{"formula": "the reaction N2H4* → NH2NH* + H* on Mo(110) precovered with 7.1 F per nm²", "case": "1.12 nm² cell", "xc": "r²SCAN+rVV10//rev-vdW-DF2", "remark": "the same calculation in rev-vdW-DF2 missed its lab check on clean surfaces' barriers; the layer rearranges into a higher form than its reference, and a lower one may exist; any barrier to entering the layer is left out", "apparent activation energy relative to the gas-phase reactant [eV]": -1.16}
{"formula": "decomposition of N2H4* to NH2NH* + H* over Ru(0001) in the presence of coadsorbed cyclopentadienyl (Cp) at 1.9 nm⁻²", "case": "surface cell area 1.59 nm²", "xc": "rev-vdW-DF2", "remark": "this method missed its lab check on clean surfaces' barriers; any barrier to entering the layer is left out", "apparent activation energy relative to the gas-phase reactant [eV]": -0.46}
{"formula": "dissociation of adsorbed Si2H6 into 2 adsorbed SiH3 on Rh(111) at a Cl precoverage of 6.0 nm⁻²", "case": "surface cell area 1.01 nm²", "xc": "optB88-vdW//rev-vdW-DF2", "remark": "the same calculation in rev-vdW-DF2 missed its lab check on clean surfaces' barriers; the path may rise further; only an estimate, as no saddle converged; further bonds break past the saddle", "apparent activation energy relative to the gas-phase reactant [eV]": -0.43}